First-principles data

missing O atom with H added, near the boundary of amorphous HfO2 on amorphous InGa3Zn2O8, in the amorphous InGa3Zn2O8, 2.5 Å away from interface 1 | HISS (remark: one site in one model; one charge is only metastable; the glass itself may hold the carrier; the passivant doesn't stay bonded at the defect; includes a wider rearrangement of the stack; the same calculation in HSE06 missed its lab check) | thermodynamic charge-state transition energy (+3/+1) measured from the valence band top of amorphous InGa3Zn2O8 3.82 eV
an O vacancy with added S near the interface of amorphous Al2O3 on amorphous InGa3Zn2O8, 0.3 Å into the amorphous InGa3Zn2O8 from interface 1 | TASK (remark: one site in one model; one charge is only metastable; the glass itself may hold the carrier; includes a wider rearrangement of the stack; the same calculation in HSE06 missed its lab check) | thermodynamic charge-state transition energy (+1/0) measured from the valence band top of amorphous InGa3Zn2O8 -0.43 eV